Computed values

crystal & space group & system & theory & remark & result \\
\hline
trigonal LiZrSe$_2$ (10$\bar{1}$0) surface & P$\bar{3}$m1 & 9.6 Å film & PBEsol & - & DOS near E$_F$ (about ±0.2 eV) 0.350 states/eV per atom \\
Ca3MgO4 & Pmmm & F substituting for O (site 2 of 3), 1 in 16 & HSE06 & - & calculated widest band gap in the vicinity of the Fermi level 5.514 eV; calculated HOMO-LUMO gap 0.000 eV \\
hexagonal IrZnGa & P$\bar{6}$2m & - & PET-OMAD-S (machine-learned potential) & - & elastic modulus C$_{44}$ 51.74 GPa; ν (Hill average) 0.383; longitudinal acoustic velocity (polycrystalline average) 4.199 km s⁻¹; speed of sound (shear waves, polycrystal) 1.828 km s⁻¹; elastic-constant Debye temperature T$_D$ 252.9 K \\
monoclinic Y$_4$In$_2$O & P2$_1$/m & C$_{O}$, 1 in 4 & SevenNet-l3i5 (machine-learned potential) & - & ΔE$_{sub}$ 5.54 eV \\
RhAuCu4 & F-43m & neutral Au vacancy, 24-atom cell, from the pure elements & PBEsol & - & formation energy E$_f$ 2.23 eV \\
trigonal CaIr$_2$O$_6$ (10$\bar{1}$1) surface & P$\bar{3}$1m & 6.6 Å film & r2SCAN+D3(BJ)-ATM & doubtful: the cells may be in different spin or electronic states, so their differences needn't come from the stated change & valence band maximum below the vacuum level 5.52 eV \\
YCuAl2 & C2/m & Ta substituting for Y (20-fold site), 1 in 9 & r2SCAN & - & a 9.394 Å; unit cell dimension b 5.423 Å; lattice parameter c 8.844 Å; ⟨d$_{NN}$⟩ (dopant site, 20-fold coordination) 3.228 Å; per-atom volume change ΔV/V$_0$ -1.920 % \\
Au4In4Sn3Bi & Pm & - & PBEsol & - & heat of formation -0.15 eV/atom \\